{"formula": "hexagonal HfCo6Si6(10-11) surface", "sg": "P6/mmm", "case": "3.7 Å film", "xc": "r2SCAN+rVV10", "specific surface energy [J m⁻²]": 2.37}
{"formula": "trigonal WCuAl(0001) surface", "sg": "P3_112", "case": "8.5 Å film", "xc": "HSE06 hybrid DFT", "remark": "doubtful: it includes the strain energy of another functional's geometry", "specific surface energy [J m⁻²]": 1.77}